SrSnF6 in Fm-3m, No. 225, (001) slab, t_film = 8.7 Å
functional: SCAN+rVV10
E_vac − E_VBM: 9.7 eV

SrO2 in Cmcm, No. 63, (100) slab, t_film = 12.9 Å
functional: LDA
E_vac − E_VBM: 4.3 eV

ordered Mg0.4Cd0.2Zn0.4S in I-4m2, No. 119, (100) slab, t_film = 7.8 Å
functional: HSEsol
E_vac − E_VBM: 6.8 eV

Pb2STe in R3m, (11-20) surface, 10.6 Å film
functional: PBEsol
E_vac − E_VBM: 4.6 eV